Crystal & System & Theory & Remark & Barrier to migrate 10 Å from its lowest site [eV] \\
\hline
added gallium atom in sp²-hybridized amorphous BN & charge +1, mean over cells & PBEsol on r2SCAN geometries & not checked against measurements; the glass is a bond-switching model; may be too low, as a lower state was found & 2.56 \\
Cu interstitial defect in hydrogenated a-C with 36 at.% H & charge +1, mean over cells & r²SCAN & not checked against measurements; the glass is a bond-switching model & 2.15 \\
excess Mo atom in non-crystalline Zn₂SiO₄ & charge +3, mean over cells & DD-PBE0 on r2SCAN geometries & not checked against measurements; a learned potential made the glass; a saddle is unconfirmed & 4.39 \\
excess Mg atom in non-crystalline Si₃N₄ & charge 0, mean over cells & r²SCAN & not checked against measurements; a learned potential made the glass; the guest binds to a flaw of the glass in some cells & 3.77 \\